DFT results

Compound; Space group; Case; Functional; Remark; Result
rhombohedral In6AlP5Sb2; R3m, no. 160; S_P (site 2 of 5), x_S = 20%; DFT (r2SCAN); doubtful; "total spin magnetic moment of the cell 0.129 μ_B; largest atomic spin magnetic moment 0.048 μ_B"
HfSnS2Se2; P-3m1; Bi substituting for Sn, 1 in 4; rev-vdW-DF2; doubtful; "total spin magnetic moment of the cell 0.359 μ_B; largest atomic spin magnetic moment 0.036 μ_B"
cubic ZrRuIrAl; F-43m, no. 216; neutral Zr_Ru, 32-atom supercell; DFT-PBEsol; doubtful: the moment doesn't fit the electron count, so bands are partly filled on this k-mesh; "total spin magnetic moment of the cell 2.261 μ_B; largest atomic spin magnetic moment 0.800 μ_B"
beta′-molybdic anhydride; -; In_Mo (site 1 of 2), 1-in-8 replacement; DFT-PBEsol; doubtful; total spin magnetic moment of the cell 3 μ_B
Rb4TlF5; I4; neutral Tl vacancy, 40-atom cell; DFT (LDA); -; "total spin magnetic moment of the cell 1 μ_B; largest atomic spin magnetic moment 0.195 μ_B"
CaZnAsCl; -; Te_Cl in a sheet, 1-in-8 replacement; hybrid DFT (HSE06); doubtful; "total spin magnetic moment of the cell 0.000 μ_B; largest atomic spin magnetic moment 0.000 μ_B"
cubic CaLu2O4; Fd-3m, no. 227; neutral V_Lu, 28-atom supercell; r²SCAN+rVV10; -; "total spin magnetic moment of the cell 3 μ_B; largest atomic spin magnetic moment 0.445 μ_B"
trigonal In5Ga3Se8; P3m1, no. 156; Zn_In (site 5 of 5), 1-in-15 replacement; DFT (LDA); doubtful; "total spin magnetic moment of the cell 0.091 μ_B; largest atomic spin magnetic moment 0.007 μ_B"